Calculated properties

We ran B2GP-PLYP-D3(BJ)//ωB97X-D3(BJ) on the gas-phase dissociative electron attachment e⁻ + CH2(SiH3)2 → SiH3CH2SiH2 + H⁻ (parent molecule: 1,3-disilapropane) (remark: not checked against measurements) and found that its Eth (thermochemical, 0 K) is 3.30 eV. When the gas-phase dissociative electron attachment e⁻ + AsEt2 → AsEt + C2H5⁻ is calculated with B2GP-PLYP-D3(BJ)//ωB97X-D3(BJ) (remark: not checked against measurements), the Eth (thermochemical, 0 K) is 2.71 eV.